monoclinic Ga2 In1 P3 (C2/m, No. 12) by r²SCAN → hole effective mass mh* harmonically averaged over directions 0.231 mₑ
AcLaS4 (Cm) by vdW-DF-cx → hole effective mass mh* harmonically averaged over directions 0.704 mₑ
orthorhombic Ba3 Se3 Sr1 Te1 (Pmmm, No. 47) by r²SCAN → hole effective mass mh* harmonically averaged over directions 0.501 mₑ, VRH shear modulus G 22.51 GPa, E_Hill 56.25 GPa, mixing enthalpy with respect to Pmmm Ba4Se3Te and Pmmm Sr4Se3Te 13.42 meV atom⁻¹, polycrystalline Poisson's ratio ν (Hill average) 0.250, longitudinal sound speed in the polycrystalline material 3.735 km/s
monoclinic Ca1 O9 Sn4 (C2, No. 5) by PBEsol → hole effective mass mh* harmonically averaged over directions 3.948 mₑ
cubic Ge1 O8 Zn6 (Fm-3m, No. 225) by LDA → hole effective mass mh* harmonically averaged over directions 0.795 mₑ
orthorhombic In1 Li2 Sc1 Te4 (Fdd2, No. 43) by r²SCAN (remark: doubtful: the gap is so narrow that the bands may be inverted) → hole effective mass mh* harmonically averaged over directions 0.344 mₑ
monoclinic Al5 As1 In1 N5 (Cm, No. 8) by r²SCAN → hole effective mass mh* harmonically averaged over directions 0.494 mₑ, mixing enthalpy with respect to P31m In6N5As and P31m Al6N5As 47.63 meV atom⁻¹
orthorhombic Cd1 O3 Sr2 (Immm, No. 71) by r²SCAN (remark: doubtful) → hole effective mass mh* harmonically averaged over directions 1.162 mₑ
Cs2MgCrH6 (P-3m1) by SCAN+rVV10 (remark: doubtful) → hole effective mass mh* harmonically averaged over directions 3.285 mₑ
monoclinic H2 Hf1 Se2 (C2/m, No. 12) by mBEEF → hole effective mass mh* harmonically averaged over directions 0.312 mₑ
cubic At1 K2 La1 O6 (Fm-3m, No. 225) by r²SCAN (remark: doubtful) → hole effective mass mh* harmonically averaged over directions 2.242 mₑ
orthorhombic Ge1 Hf1 O4 (P21212, No. 18) by r²SCAN → hole effective mass mh* harmonically averaged over directions 1.581 mₑ
monoclinic La1 Mo1 N3 (P21/m, No. 11) by HSE06 (remark: doubtful) → hole effective mass mh* harmonically averaged over directions 1.474 mₑ
orthorhombic Ba1 O6 Pb1 Ti2 (Pmm2, No. 25) by PBEsol → hole effective mass mh* harmonically averaged over directions 0.603 mₑ
orthorhombic Bi4 O4 S1 Te1 (Cmmm, No. 65) by PBEsol (remark: doubtful: the gap is so narrow that the bands may be inverted) → hole effective mass mh* harmonically averaged over directions 0.466 mₑ
ScHOSe (P21/m) by BEEF-vdW → hole effective mass mh* harmonically averaged over directions 0.669 mₑ
Zr3S2Se4 (R3) by r²SCAN → hole effective mass mh* harmonically averaged over directions 0.638 mₑ
triclinic Cu1 Ni3 O14 V4 (P1, No. 1) by r²SCAN (remark: doubtful) → hole effective mass mh* harmonically averaged over directions 3.938 mₑ
BaCaTe2 (R-3m) by r²SCAN → hole effective mass mh* harmonically averaged over directions 0.387 mₑ
monoclinic Br7 Cd4 I1 (Pm, No. 6) by rVV10 (remark: doubtful: it relaxed to a cell whose proportions differ from the given one's by over 8%) → hole effective mass mh* harmonically averaged over directions 0.808 mₑ, VRH shear modulus G 9.52 GPa, E_Hill 24.96 GPa, max. Γ phonon freq. (computed cell) 169.5 1/cm, mixing enthalpy with respect to R-3m CdBr2 and R-3m CdI2 4.562 meV atom⁻¹, polycrystalline Poisson's ratio ν (Hill average) 0.311
trigonal Ba2 H2 Se1 (P-3m1, No. 164) by BLYP → hole effective mass mh* harmonically averaged over directions 0.695 mₑ, VRH shear modulus G 18.60 GPa, E_Hill 46.08 GPa, elastic stiffness c11 50.76 GPa, elastic stiffness c12 14.93 GPa
YAgS2 (P-421m) by r2SCAN+SOC → hole effective mass mh* harmonically averaged over directions 0.676 mₑ
rhombohedral Ba1 Cl1 Sb1 Sr1 (R3m, No. 160) by HSE06 → hole effective mass mh* harmonically averaged over directions 0.624 mₑ, VRH shear modulus G 6.46 GPa, E_Hill 17.63 GPa, elastic stiffness c11 40.24 GPa, elastic stiffness c12 21.57 GPa, elastic stiffness c13 14.22 GPa
rhombohedral As1 O12 Sb3 Sc4 (R3m, No. 160) by PBEsol → hole effective mass mh* harmonically averaged over directions 1.722 mₑ, VRH shear modulus G 33.21 GPa, E_Hill 88.36 GPa, elastic stiffness c11 179.9 GPa, elastic stiffness c12 96.81 GPa, elastic stiffness c13 46.38 GPa
monoclinic In1 O3 Ta1 (C2/m, No. 12) by LDA (remark: doubtful) → hole effective mass mh* harmonically averaged over directions 1.694 mₑ
monoclinic Cl1 Rh1 Te1 (C2/m, No. 12) by rVV10 → hole effective mass mh* harmonically averaged over directions 0.979 mₑ
KNa4I5 (Immm) by r2SCAN+D3(BJ)-ATM → hole effective mass mh* harmonically averaged over directions 0.876 mₑ
monoclinic Br5 Cl1 N2 Y4 (Cm, No. 8) by PBEsol → hole effective mass mh* harmonically averaged over directions 2.597 mₑ, mixing enthalpy with respect to C2/m Y2NCl3 and C2/m Y2NBr3 -1.643 meV atom⁻¹
rhombohedral Bi1 Cs1 S1 Te1 (R3m, No. 160) by HSE06 (remark: doubtful) → hole effective mass mh* harmonically averaged over directions 0.656 mₑ
monoclinic Sb2 Se3 (P21/c, No. 14) by TM → hole effective mass mh* harmonically averaged over directions 0.532 mₑ
monoclinic Mo1 O12 W3 (Cm, No. 8) by vdW-DF-C09 (remark: doubtful) → hole effective mass mh* harmonically averaged over directions 1.690 mₑ
rhombohedral Br2 Cd1 (R-3m, No. 166), 2D sheet, 2 monolayers by MVS (remark: doubtful) → hole effective mass mh* harmonically averaged over directions 1.096 mₑ